Computed values

ordered In₀.₅Al₀.₅Sb [#160], (0001) in-plane biaxial strain of -0.75%
functional: MACE-MPA-0 (machine-learned potential)
frequency of the lowest Γ-point optical mode (negative values denote imaginary frequencies): 40.29 cm⁻¹

Zn₃BeTe₄ [#156], shear strain of +5.4% between the [11̄00] and [0001] directions
functional: DFT (r2SCAN)
frequency of the lowest Γ-point optical mode (negative values denote imaginary frequencies): 36.12 cm⁻¹